crystal, method, remark, substitutional Ni energy relative to the most stable Ni site there [eV], ΔE(Ni_Cu–V_Cu) vs. the lowest-energy Ni configuration there [eV]
Ni diffusion along the Σ5 (001) twist grain boundary in fcc Cu, RPBE, the same calculation in r2SCAN missed its lab check, 0.00, 0.52